Simulation summary

NaCaFe$_{4}$P$_{4}$ (P4/mmm, tetragonal) by r2SCAN+rVV10 -> cell volume per atom 14.3 Å^3/atom
LiRu$_{4}$ZnP$_{4}$ (I4mm, tetragonal) by r2SCAN -> cell volume per atom 15.9 Å^3/atom